DFT results

1. La2Zr2O5Te2 (space group I4/mmm), under 3 GPa pressure: DFT-HSE06 calculated minimum direct band gap 1.593 eV
2. CuCdAlS3 (space group Cm): DFT-HSE06 calculated minimum direct band gap 1.964 eV, directional harmonic mean hole mass ⟨1/mh*⟩⁻¹ 0.870 mₑ
3. LiBiOSe (space group P4/nmm): HSE06+D3(BJ) calculated minimum direct band gap 2.182 eV, directional harmonic mean hole mass ⟨1/mh*⟩⁻¹ 0.688 mₑ
4. cubic diamond (C), +2.4% uniaxial deformation along [111], cell otherwise fixed: DFT-HSE06 calculated minimum direct band gap 6.385 eV [experiment: unstrained C (diamond, Fd-3m): smallest direct gap = 7.12 eV (natural diamond, onset of direct absorption, optical absorption)]
5. AlB2N3 (space group I-4m2): optPBE-vdW calculated minimum direct band gap 3.785 eV
6. LaAgMo2O8 (space group I-4), under 15 GPa pressure: DFT-HSE06 calculated minimum direct band gap 3.361 eV
7. KLuO2 (space group P6_3/mmc): DFT-HSE06 calculated minimum direct band gap 5.335 eV
8. CdPbF6 (space group R-3), with the lattice vectors of MgPbF6: r²SCAN+D3(BJ) calculated minimum direct band gap 3.078 eV
9. HfCl4 (space group I-42m): DFT (LDA) calculated minimum direct band gap 4.579 eV
10. Ga4AlAs3N2 (space group C2), at 16 GPa: PBEsol+D3(BJ) calculated minimum direct band gap 0.868 eV
11. MgHgZn2Se4 (space group P-4m2), (001)-plane biaxial strain: -1.5%: DFT-HSE06 calculated minimum direct band gap 1.655 eV, total energy per atom referenced to zero strain 2.218 meV/atom, half-trace of the in-plane stress tensor (compression negative) -0.944 GPa
12. Tl2ThSnS4 (space group P2/m): DSH calculated minimum direct band gap 1.940 eV